1. aqueous oxidation of the Si-Si bond of SiHF-Si on an edge of a ten-atom cage cut from silicon and capped with H, as on a (100) face (a cluster model of silicon) by peracetic acid, 3 further explicit waters, etchant at 1 mol/L, multistep oxidation: ωB97M-V/SMD//B3LYP-D4 (remark: this method missed its lab check) Gibbs energy of the reactant complex relative to the separated reactants (25 °C) 19.5 kJ/mol, Gibbs energy of the intermediate relative to the separated reactants (adduct, 25 °C) 31.4 kJ/mol, Gibbs energy of the product complex relative to the separated reactants (25 °C) -484.4 kJ/mol
2. Si(OH)₂F–OSi(OH)₃ + H2O (aqueous Si–O cleavage assisted by H₃PO₄, SiO₂ cluster model), 3 further explicit waters, etchant at 1 mol/L, associative path: r²SCAN-D4/SMD//B3LYP-D4 (remark: this method missed its lab check) Gibbs energy of the reactant complex relative to the separated reactants (25 °C) 5.3 kJ/mol, Gibbs energy of the first transition state relative to the separated reactants (Si-O forms, 25 °C) 35.8 kJ/mol, Gibbs energy of the first intermediate relative to the separated reactants (adduct, 25 °C) 26.8 kJ/mol, Gibbs energy of the second intermediate relative to the separated reactants (adduct, 25 °C) 39.0 kJ/mol, Gibbs energy of the product complex relative to the separated reactants (25 °C) 9.2 kJ/mol
3. Si–C scission (cluster: Si(OH)₂F-CH₃, model for: low-k SiCOH, etchant: aq. F⁻), 3 further explicit waters, etchant at 1 mol/L, associative path: ωB97M-V/C-PCM//B3LYP-D4 (remark: this method missed its lab check) Gibbs energy of the reactant complex relative to the separated reactants (25 °C) 10.3 kJ/mol, Gibbs energy of the first transition state relative to the separated reactants (Si-F forms, 25 °C) 34.4 kJ/mol, Gibbs energy of the intermediate relative to the separated reactants (adduct, 25 °C) 15.0 kJ/mol, Gibbs energy of the second transition state relative to the separated reactants (Si-C breaks and 2 H transfers, 25 °C) 162.7 kJ/mol, Gibbs energy of the product complex relative to the separated reactants (25 °C) -89.2 kJ/mol
4. hydrolytic cleavage of the Si–H bond in SiH(SiH₃)₂-H (a cluster representing silicon) in liquid water, 1 further explicit water, in pure water, direct path with no adduct: DLPNO-CCSD(T)/CBS//B3LYP-D4 plus ωB97M-V/SMD solvation (remark: this method missed its lab check) Gibbs energy of the reactant complex relative to the separated reactants (25 °C) 21.8 kJ/mol, Gibbs energy of the transition state relative to the separated reactants (Si-O forms, Si-H breaks and 2 H transfers, 25 °C) 176.9 kJ/mol, Gibbs energy of the product complex relative to the separated reactants (25 °C) -20.9 kJ/mol
5. Si-Si bond cleavage in Si(OH)₃-SiH₂OH (a cluster model of silicon) by HF₂⁻ in aqueous solution, 3 further explicit waters, etchant at 1 mol/L, associative path: DLPNO-CCSD(T)/CBS//B3LYP-D4 plus ωB97M-V/SMD solvation (remark: this method missed its lab check) Gibbs energy of the reactant complex relative to the separated reactants (25 °C) 6.2 kJ/mol, Gibbs energy of the first transition state relative to the separated reactants (Si-F forms and H transfer, 25 °C) 46.8 kJ/mol, Gibbs energy of the first intermediate relative to the separated reactants (adduct, 25 °C) 33.2 kJ/mol, Gibbs energy of the second transition state relative to the separated reactants (Si-Si breaks, 25 °C) 70.5 kJ/mol, Gibbs energy of the second intermediate relative to the separated reactants (with the bond broken and a new group on the center, 25 °C) 42.5 kJ/mol, Gibbs energy of the third transition state relative to the separated reactants (2 H transfers, 25 °C) 52.0 kJ/mol
6. the aqueous oxidation of the Ge-Ge bond of GeH(GeH3)(SiH3)-GeH3 (a cluster model of SiGe) by HO2⁻, 3 further explicit waters, etchant at 1 mol/L, one-step oxidation: ωB97M-V/C-PCM//B3LYP-D4 (remark: this method missed its lab check) Gibbs energy of the reactant complex relative to the separated reactants (25 °C) 29.9 kJ/mol, Gibbs energy of the product complex relative to the separated reactants (25 °C) -308.0 kJ/mol
7. the aqueous cleavage of the Hf-O bond of HfF3-OSi(OH)3 (a cluster model of a silicate of Hf) by water, 3 further explicit waters, in pure water, hydrolysis: ωB97M-V/SMD//B3LYP-D4 (remark: this method missed its lab check; includes the metal's uptake of water; the metal may hold too few waters; forms with a further bridge, which can be much lower, were left out) Gibbs energy of the reactant complex relative to the separated reactants (25 °C) -91.3 kJ/mol, Gibbs energy of the product complex relative to the separated reactants (25 °C) -65.1 kJ/mol
8. attack of two HF molecules in water that cleaves the Si–O bond of Si(OH)₃-OSiH₃ (a molecular model of SiO₂), 3 further explicit waters, etchant at 1 mol/L, its parts already together, associative path: ωB97M-V/C-PCM//B3LYP-D4 (remark: this method missed its lab check) Gibbs energy of the reactant complex relative to the separated reactants (25 °C) 28.0 kJ/mol, Gibbs energy of the first transition state relative to the separated reactants (Si-F forms and H transfer, 25 °C) 66.3 kJ/mol, Gibbs energy of the first intermediate relative to the separated reactants (adduct, 25 °C) 49.6 kJ/mol, Gibbs energy of the second transition state relative to the separated reactants (3 H transfers, 25 °C) 55.5 kJ/mol, Gibbs energy of the second intermediate relative to the separated reactants (adduct, 25 °C) 40.4 kJ/mol, Gibbs energy of the product complex relative to the separated reactants (25 °C) 15.1 kJ/mol
9. wet-etch reaction in which aqueous F⁻ breaks the Si-Si bond of silicon modeled as a Si(OH)₃-SiH₃ cluster, 3 further explicit waters, etchant at 1 mol/L, associative path: LC-ωPBE-D3(BJ)/SMD//B3LYP-D4 (remark: this method missed its lab check) Gibbs energy of the reactant complex relative to the separated reactants (25 °C) 16.0 kJ/mol, Gibbs energy of the first transition state relative to the separated reactants (Si-F forms, 25 °C) 50.2 kJ/mol, Gibbs energy of the first intermediate relative to the separated reactants (adduct, 25 °C) 37.7 kJ/mol, Gibbs energy of the second transition state relative to the separated reactants (Si-Si breaks, 25 °C) 71.0 kJ/mol, Gibbs energy of the second intermediate relative to the separated reactants (with the bond broken and a new group on the center, 25 °C) 44.5 kJ/mol, Gibbs energy of the third transition state relative to the separated reactants (H transfer, 25 °C) 43.8 kJ/mol
10. aqueous HF₂⁻ etch step that breaks the Ga-N bond of [Ga(OH)₃-NH₂]⁻ (model cluster for GaN in caustic solution), 3 further explicit waters, etchant at 1 mol/L, a path on which the metal first binds the new group: LC-ωPBE-D3(BJ)/SMD//B3LYP-D4 (remark: this method missed its lab check; continuum solvation is poor at so high a charge; includes the metal's uptake of water; the metal may hold too few waters) Gibbs energy of the reactant complex relative to the separated reactants (25 °C) -32.9 kJ/mol, Gibbs energy of the first transition state relative to the separated reactants (Ga-F forms, 25 °C) -16.7 kJ/mol, Gibbs energy of the intermediate relative to the separated reactants (with the bond whole and a new group other than water on the metal, 25 °C) -42.5 kJ/mol, Gibbs energy of the second transition state relative to the separated reactants (Ga-N breaks, 25 °C) -25.1 kJ/mol, Gibbs energy of the product complex relative to the separated reactants (25 °C) -34.2 kJ/mol
11. hydrolytic Si–O cleavage facilitated by aqueous H₂PO₄⁻ in a Si(OH)₃-OSi(OH)₃ cluster representing SiO₂, 3 further explicit waters, etchant at 1 mol/L, associative path: ωB97M-V/C-PCM//B3LYP-D4 (remark: this method missed its lab check) Gibbs energy of the reactant complex relative to the separated reactants (25 °C) -25.3 kJ/mol, Gibbs energy of the first transition state relative to the separated reactants (Si-O forms and H transfer, 25 °C) 44.6 kJ/mol, Gibbs energy of the intermediate relative to the separated reactants (adduct, 25 °C) 35.2 kJ/mol, Gibbs energy of the second transition state relative to the separated reactants (Si-O breaks and H transfer, 25 °C) 43.5 kJ/mol, Gibbs energy of the product complex relative to the separated reactants (25 °C) -3.7 kJ/mol
12. Hf–O bond cleavage in Hf(OH)₃-OHf(OH)₃ (a cluster model of HfO₂) by HCl in aqueous solution, 3 further explicit waters, etchant at 1 mol/L, its parts already together, a path on which the metal first binds the new group: r²SCAN-D4/SMD//B3LYP-D4 (remark: this method missed its lab check; includes the metal's uptake of water; the metal may hold too few waters; forms with a further bridge, which can be much lower, were left out) Gibbs energy of the reactant complex relative to the separated reactants (25 °C) -104.1 kJ/mol, Gibbs energy of the first transition state relative to the separated reactants (Hf-Cl forms, 25 °C) -87.2 kJ/mol, Gibbs energy of the intermediate relative to the separated reactants (with the bond whole and a new group other than water on the metal, 25 °C) -126.8 kJ/mol, Gibbs energy of the second transition state relative to the separated reactants (Hf-O breaks, 25 °C) -77.1 kJ/mol, Gibbs energy of the product complex relative to the separated reactants (25 °C) -86.2 kJ/mol
13. splitting of the SiH-Si bond by OH⁻ at a (111)-type corner atom of a water-solvated ten-atom silicon cage with dangling bonds saturated by hydrogen, 3 further explicit waters, etchant at 1 mol/L, direct path with no adduct: ωB97M-V/C-PCM//B3LYP-D4 (remark: this method missed its lab check) Gibbs energy of the reactant complex relative to the separated reactants (25 °C) 38.4 kJ/mol, Gibbs energy of the first transition state relative to the separated reactants (Si-O forms, Si-Si breaks and H transfer, 25 °C) 65.2 kJ/mol, Gibbs energy of the intermediate relative to the separated reactants (with the bond broken and a new group on the center, 25 °C) 18.1 kJ/mol, Gibbs energy of the second transition state relative to the separated reactants (H transfer, 25 °C) 47.9 kJ/mol, Gibbs energy of the product complex relative to the separated reactants (25 °C) -47.1 kJ/mol
14. Ga–N bond cleavage in Ga(OH)₂(H₂O)-NH₂ (a cluster model of GaN) by HF in aqueous solution, 3 further explicit waters, etchant at 1 mol/L, a path on which the metal first binds the new group: r²SCAN-D4/SMD//B3LYP-D4 (remark: this method missed its lab check; includes the metal's uptake of water; the metal may hold too few waters) Gibbs energy of the reactant complex relative to the separated reactants (25 °C) 4.9 kJ/mol, Gibbs energy of the first transition state relative to the separated reactants (Ga-F forms and 3 H transfers, 25 °C) 10.4 kJ/mol, Gibbs energy of the intermediate relative to the separated reactants (with the bond whole and a new group other than water on the metal, 25 °C) -12.5 kJ/mol, Gibbs energy of the second transition state relative to the separated reactants (Ga-N breaks, 25 °C) 25.7 kJ/mol, Gibbs energy of the product complex relative to the separated reactants (25 °C) -18.4 kJ/mol
15. the aqueous cleavage of the Ge-H bond of Ge(SiH3)(OH)2-H (a cluster model of SiGe) by OH⁻, 3 further explicit waters, etchant at 1 mol/L, associative path: r²SCAN-D4/SMD//B3LYP-D4 (remark: this method missed its lab check) Gibbs energy of the reactant complex relative to the separated reactants (25 °C) 5.4 kJ/mol, Gibbs energy of the first transition state relative to the separated reactants (Ge-O forms and H transfer, 25 °C) 19.1 kJ/mol, Gibbs energy of the first intermediate relative to the separated reactants (adduct, 25 °C) 17.2 kJ/mol, Gibbs energy of the second transition state relative to the separated reactants (Ge-H breaks, 25 °C) 75.3 kJ/mol, Gibbs energy of the second intermediate relative to the separated reactants (with the bond broken and a new group on the center, 25 °C) 66.9 kJ/mol, Gibbs energy of the third transition state relative to the separated reactants (H transfer, 25 °C) 65.7 kJ/mol
16. the aqueous cleavage of the In-O bond of In(OH)F(H2O)-OIn(OH)2(H2O) (a cluster model of In2O3) by acid hydrolysis with H3O⁺, 3 further explicit waters, etchant at 1 mol/L, hydrolysis: LC-ωPBE-D3(BJ)/SMD//B3LYP-D4 (remark: this method missed its lab check; includes the metal's uptake of water; the metal may hold too few waters; forms with a further bridge, which can be much lower, were left out) Gibbs energy of the reactant complex relative to the separated reactants (25 °C) -74.7 kJ/mol, Gibbs energy of the transition state relative to the separated reactants (In-O breaks, 25 °C) -20.7 kJ/mol, Gibbs energy of the product complex relative to the separated reactants (25 °C) -42.3 kJ/mol
17. the aqueous cleavage of the Si-Si bond of SiH2(OH)-SiH2CH3 (a cluster model of carbon-doped silicon) by HF2⁻, 3 further explicit waters, etchant at 1 mol/L, associative path: DLPNO-CCSD(T)/CBS//B3LYP-D4 plus ωB97M-V/SMD solvation (remark: this method missed its lab check) Gibbs energy of the reactant complex relative to the separated reactants (25 °C) 21.9 kJ/mol, Gibbs energy of the first transition state relative to the separated reactants (Si-F forms, 25 °C) 66.8 kJ/mol, Gibbs energy of the intermediate relative to the separated reactants (adduct, 25 °C) 37.4 kJ/mol, Gibbs energy of the second transition state relative to the separated reactants (Si-Si breaks and 2 H transfers, 25 °C) 99.6 kJ/mol, Gibbs energy of the product complex relative to the separated reactants (25 °C) -110.8 kJ/mol
18. Si-N bond scission by aqueous H₃PO₄ in Si(NHSiH₃)₂(NH₂)-NH₂ (a model cluster for Si3N4), 3 further explicit waters, etchant at 1 mol/L, associative path: ωB97M-V/C-PCM//B3LYP-D4 (remark: this method missed its lab check) Gibbs energy of the reactant complex relative to the separated reactants (25 °C) 5.8 kJ/mol, Gibbs energy of the first transition state relative to the separated reactants (Si-O forms and H transfer, 25 °C) 25.4 kJ/mol, Gibbs energy of the intermediate relative to the separated reactants (adduct, 25 °C) -36.5 kJ/mol, Gibbs energy of the second transition state relative to the separated reactants (Si-N breaks, 25 °C) -28.5 kJ/mol, Gibbs energy of the product complex relative to the separated reactants (25 °C) -104.9 kJ/mol
19. Ga-O bond cleavage by HCl in aqueous solution in Ga(OH)₂(H₂O)-OSn(OH)₃ (a cluster model for In, Ga, Zn or Sn oxides such as IGZO or ITO), 3 further explicit waters, etchant at 1 mol/L, its parts already together, a path on which the metal first binds the new group: r²SCAN-D4/SMD//B3LYP-D4 (remark: this method missed its lab check; includes the metal's uptake of water; the metal may hold too few waters; forms with a further bridge, which can be much lower, were left out) Gibbs energy of the reactant complex relative to the separated reactants (25 °C) -97.5 kJ/mol, Gibbs energy of the first transition state relative to the separated reactants (Ga-Cl forms and H transfer, 25 °C) -87.2 kJ/mol, Gibbs energy of the intermediate relative to the separated reactants (with the bond whole and a new group other than water on the metal, 25 °C) -106.6 kJ/mol, Gibbs energy of the product complex relative to the separated reactants (25 °C) -102.8 kJ/mol
20. aqueous cleavage of the Si-Si bond of SiH3-SiH3 (a cluster model of silicon) by HF with HCl, 3 further explicit waters, etchant at 1 mol/L, its parts already together, direct path with no adduct: ωB97M-V/SMD//B3LYP-D4 (remark: this method missed its lab check) Gibbs energy of the reactant complex relative to the separated reactants (25 °C) 30.6 kJ/mol, Gibbs energy of the transition state relative to the separated reactants (Si-F forms, Si-Si breaks and 2 H transfers, 25 °C) 114.4 kJ/mol, Gibbs energy of the product complex relative to the separated reactants (25 °C) -71.8 kJ/mol
21. aqueous cleavage of the Si-O bond of Si(OH)3-OH by H2O2 (keeping its O-O bond), 3 further explicit waters, etchant at 1 mol/L, associative path: ωB97M-V/C-PCM//B3LYP-D4 (remark: this method missed its lab check) Gibbs energy of the reactant complex relative to the separated reactants (25 °C) 15.4 kJ/mol, Gibbs energy of the first intermediate relative to the separated reactants (adduct, 25 °C) 78.2 kJ/mol, Gibbs energy of the second intermediate relative to the separated reactants (adduct, 25 °C) 63.5 kJ/mol, Gibbs energy of the third intermediate relative to the separated reactants (adduct, 25 °C) 62.0 kJ/mol, Gibbs energy of the third transition state relative to the separated reactants (Si-O breaks, 25 °C) 62.8 kJ/mol, Gibbs energy of the product complex relative to the separated reactants (25 °C) 27.6 kJ/mol
22. cleavage of the Si–Ge bond by aqueous F⁻ in the SiH₂(OH)-Ge(GeH₃)₃ cluster model of SiGe, 3 further explicit waters, etchant at 1 mol/L, associative path: ωB97M-V/SMD//B3LYP-D4 (remark: this method missed its lab check) Gibbs energy of the reactant complex relative to the separated reactants (25 °C) 23.9 kJ/mol, Gibbs energy of the first transition state relative to the separated reactants (Si-F forms, 25 °C) 47.7 kJ/mol, Gibbs energy of the first intermediate relative to the separated reactants (adduct, 25 °C) 22.4 kJ/mol, Gibbs energy of the second transition state relative to the separated reactants (Si-Ge breaks, 25 °C) 23.1 kJ/mol, Gibbs energy of the second intermediate relative to the separated reactants (with the bond broken and a new group on the center, 25 °C) 3.0 kJ/mol, Gibbs energy of the third transition state relative to the separated reactants (H transfer, 25 °C) 22.6 kJ/mol
23. reaction in water in which the HO₂⁻ anion oxidizes the Ge–H bond of the Ge cluster model GeH(GeH₃)₂-H, 6 further explicit waters, etchant at 1 mol/L, one-step oxidation: r²SCAN-D4/SMD//B3LYP-D4 (remark: this method missed its lab check) Gibbs energy of the reactant complex relative to the separated reactants (25 °C) 22.5 kJ/mol, Gibbs energy of the transition state relative to the separated reactants (Ge-O forms, H-O forms, Ge-H breaks and O-O breaks, 25 °C) 75.5 kJ/mol, Gibbs energy of the product complex relative to the separated reactants (25 °C) -335.5 kJ/mol
24. the aqueous cleavage of the Si-O bond of SiF3-OSi(OH)2F (a cluster model of SiO2) by water, 3 further explicit waters, in pure water, associative path: PBE0-D3(BJ)/SMD//B3LYP-D4 (remark: this method missed its lab check) Gibbs energy of the reactant complex relative to the separated reactants (25 °C) 5.9 kJ/mol, Gibbs energy of the first transition state relative to the separated reactants (Si-O forms, 25 °C) 14.9 kJ/mol, Gibbs energy of the first intermediate relative to the separated reactants (adduct, 25 °C) -3.2 kJ/mol, Gibbs energy of the second transition state relative to the separated reactants (H transfer, 25 °C) -0.1 kJ/mol, Gibbs energy of the second intermediate relative to the separated reactants (adduct, 25 °C) -2.2 kJ/mol, Gibbs energy of the third intermediate relative to the separated reactants (adduct, 25 °C) 20.0 kJ/mol